| Crystal | Case | Method | Remark | Result |
|---|---|---|---|---|
| CHOH(a) → CH(a) + OH(a) on the iridium (211) surface | - | RPBE//rev-vdW-DF2 | - | reaction barrier measured from the adsorbed reactant 1.06 eV |
| the reaction CCHCHCHC* → CHCHCHC* + C* on Ru(0001) precovered with 9.8 O per nm² | 1.02 nm² cell | optB88-vdW//rev-vdW-DF2 | the same calculation in rev-vdW-DF2 missed its lab check on clean surfaces' barriers; the barrier may be too low, as DFT didn't follow the whole path | reaction barrier measured from the adsorbed reactant 2.77 eV; ETS − E(separately adsorbed products) 1.06 eV; ETS(covered) − ETS(clean), both relative to the gas phase 2.70 eV |
| the reaction CH3N(CH)CH2* → CH3NCH2* + CH* on Al/Rh-terminated RhAl(110) | - | RPBE//rev-vdW-DF2 | - | reaction barrier measured from the adsorbed reactant 1.61 eV |
| the reaction MoOF4* → MoOF3* + F* on Mo(111) | - | r2SCAN+rVV10//rev-vdW-DF2 | the same calculation in rev-vdW-DF2 missed its lab check; it probably has a faster way to split | reaction barrier measured from the adsorbed reactant 0.04 eV; transition-state level on the energy profile, with the gas-phase reactant as zero -5.37 eV |
| dissociation of adsorbed SiCl2 into adsorbed SiCl and Cl on Ni/Si-terminated NiSi(010) (b < a < c setting) | - | r2SCAN+rVV10//rev-vdW-DF2 | the same calculation in rev-vdW-DF2 missed its lab check; the surface itself rearranges | reaction barrier measured from the adsorbed reactant 0.52 eV; transition-state level on the energy profile, with the gas-phase reactant as zero -2.67 eV |
| SiH2F2* dissociation to SiHF2* and H* on C54-phase TiSi2(131) with mixed Si/Ti termination (indexed with a < b < c) | - | optB88-vdW//rev-vdW-DF2 | the same calculation in rev-vdW-DF2 missed its lab check | reaction barrier measured from the adsorbed reactant 0.01 eV; transition-state level on the energy profile, with the gas-phase reactant as zero -1.18 eV |
| CH3C(O)2CHC(CH2)O(ads) → CH3C(O)2CC(CH2)O(ads) + H(ads) on the Rh(211) surface | - | RPBE//rev-vdW-DF2 | - | reaction barrier measured from the adsorbed reactant 0.78 eV |
| reaction Co(iPr-dad)2* → Co(CH3CH(CH3)NCHCNCH(CH3)CH3)(iPr-dad)* + H* on Co/Si-terminated CoSi(100) | iPr-dad: 1,4-diisopropyl-1,4-diazabutadiene | rev-vdW-DF2 | this method missed its lab check; an adsorbed state has a lower form, perhaps behind a barrier | reaction barrier measured from the adsorbed reactant 0.82 eV |
| reaction CF3C(O)2CHC(CF3)O* → hfac* + O* on Cu(111) | hfac: hexafluoroacetylacetonate | rev-vdW-DF2 | this method missed its lab check | reaction barrier measured from the adsorbed reactant 0.37 eV |
| TiH(NH)F(ads) → Ti(NH)F(ads) + H(ads) on TiN(100) with mixed N/Ti termination | - | r2SCAN+rVV10//rev-vdW-DF2 | the same calculation in rev-vdW-DF2 missed its lab check | reaction barrier measured from the adsorbed reactant 1.45 eV |
| splitting of chemisorbed CH2NCH into adsorbed CHNCH and a hydrogen adatom on Si-terminated MoSi2(112) with the tetragonal structure | - | rev-vdW-DF2 | this method missed its lab check; the surface itself rearranges; the barrier may be too low, as DFT didn't follow the whole path | reaction barrier measured from the adsorbed reactant 1.29 eV |
| surface reaction SiCl2N(CH3)2* → SiClN(CH3)2* + Cl* on the Ni-terminated δ-Ni2Si(100) surface (axes b < a < c) | - | rev-vdW-DF2 | this method missed its lab check | reaction barrier measured from the adsorbed reactant 0.20 eV |